{"compound": "monoclinic Gd3Si2S8Br", "space_group": "C2/c, monoclinic", "method": "HSE06 hybrid DFT", "theoretical VBM–CBM gap [eV]": 3.47}
{"compound": "orthorhombic intermetallic Sc3Mg4Au4", "space_group": "Immm, orthorhombic", "method": "r2SCAN meta-GGA", "N(EF) with SOC [per eV per atom]": 0.46}
{"compound": "LaYPtCu", "space_group": "Amm2", "method": "r2SCAN meta-GGA", "La 5d PDOS at EF (states/eV/La atom)": 1.03, "La 4f PDOS at EF (states/eV/La atom)": 0.11, "Y 4d PDOS at EF (states/eV/Y atom)": 0.91, "Pt 5d PDOS at EF (states/eV/Pt atom)": 0.12, "Cu 3d PDOS at EF (states/eV/Cu atom)": 0.068}
{"compound": "triclinic C24H24N2O8", "space_group": "P-1, triclinic", "method": "r2SCAN+rVV10", "average Bader volume of C [Å3]": 9.0, "average Bader volume of H [Å3]": 5.5, "average Bader volume of O [Å3]": 16.5, "average Bader volume of N [Å3]": 13.0}
{"compound": "tetragonal Mg6NiCoO8 (magnesium nickel cobalt oxide)", "space_group": "P4/mmm, tetragonal", "method": "r2SCAN+U shifted to the HSE06 gap", "ordinary-ray index of refraction at a wavelength of 589 nm": 1.84, "real part of the refractive index for E ∥ c at 589 nm": 1.81}
{"compound": "Sc2RhPuO8", "space_group": "Cmmm", "method": "r2SCAN+U", "Rh-projected spin moment magnitude from a calculation with spin-orbit coupling [Bohr magnetons]": 0.53, "Pu-projected spin moment magnitude from a calculation with spin-orbit coupling [Bohr magnetons]": 2.15}
{"compound": "monoclinic C14H10N2O4W", "space_group": "C2/c, monoclinic", "method": "r2SCAN+rVV10", "mean Bader charge on nitrogen atoms [e]": -1.36, "mean Bader charge on hydrogen atoms [e]": 0.08, "mean Bader charge on tungsten atoms [e]": 1.70, "mean Bader charge on carbon atoms [e]": 0.36, "mean Bader charge on oxygen atoms [e]": -1.23}
{"compound": "monoclinic Rb2BaNpS4 (rubidium barium neptunium sulfide)", "space_group": "P2/m, monoclinic", "method": "r2SCAN+rVV10", "net spin moment [μB/atom]": 0.38}
{"compound": "tetragonal Ti2Co2Rh2ZnAl", "space_group": "P-4m2, tetragonal", "method": "r2SCAN meta-GGA", "B0 [GPa]": 186}
{"compound": "monoclinic Ta4WSe10 (tantalum tungsten selenide)", "space_group": "Cm, monoclinic", "method": "r2SCAN+rVV10", "worst-axis ρ0λ [×10⁻¹⁶ Ω m²]": 139, "degree of transport spin polarisation [%]": 61}
{"compound": "triclinic Re3Te4Cl", "space_group": "P-1, triclinic", "method": "r2SCAN+rVV10", "E_form [eV/atom]": -0.32}
{"compound": "Ni3Cu", "space_group": "P-6m2", "method": "r2SCAN meta-GGA", "mean Bader charge on nickel atoms [e]": -0.01, "mean Bader charge on copper atoms [e]": 0.03}
{"compound": "triclinic C10H8Cl2CuN2", "space_group": "P-1, triclinic", "method": "r2SCAN+rVV10", "shear modulus μ [GPa]": 6.5, "Young's modulus of elasticity [GPa]": 17.1, "Poisson's coefficient ν": 0.32, "density [g/cc]": 1.96, "K [GPa]": 14.5, "universal anisotropic index": 8.8}
{"compound": "AuInGa", "space_group": "P4/nmm", "method": "r2SCAN meta-GGA", "worst-axis ρ0λ [×10⁻¹⁶ Ω m²]": 12.2}
{"compound": "rhombohedral Sc8PTe3S3", "space_group": "R-3m, rhombohedral", "method": "r2SCAN meta-GGA", "worst-axis ρ0λ [×10⁻¹⁶ Ω m²]": 149}
{"compound": "CaCr3(BO3)4", "space_group": "R32", "method": "r2SCAN+U", "relative change in magnetic moment per unit volumetric strain, (dM/M)/(dV/V)": 0.38, "K [GPa]": 172}